Relaxed structures from a DFT study of the aqueous cleavage of the Ge-O bond of Ge(OH)3-OSiH3 (a cluster model of SiGe's oxide) by HF; 3 further explicit waters

They can include metastable forms and fragments. Learned potentials proposed many of the starting structures.

The reactants' complex (1 F, 1 Ge, 13 H, 7 O and 1 Si atoms, singlet), relaxed in B3LYP-D4 in a continuum of water:
23
pbc="F F F"
O -0.364 -0.452 -1.376
Ge 0.194 -1.319 0.094
O -0.873 -1.046 1.469
O 1.872 -0.821 0.33
O 0.168 -3.055 -0.176
Si 0.934 -4.194 -1.096
F 1.826 1.883 0.634
O -1.897 3.074 0.354
O -0.476 1.514 2.246
O 0.226 2.179 -1.068
H -1.306 -0.603 -1.566
H -0.785 -0.105 1.795
H 1.95 0.152 0.474
H 1.251 -3.649 -2.439
H 2.189 -4.621 -0.432
H 0.016 -5.349 -1.222
H -0.576 2.568 -0.625
H -2.769 2.776 0.047
H -1.987 4.03 0.493
H -1.056 2.07 1.683
H 0.414 1.66 1.869
H -0.032 1.246 -1.296
H 1.08 2.06 -0.194
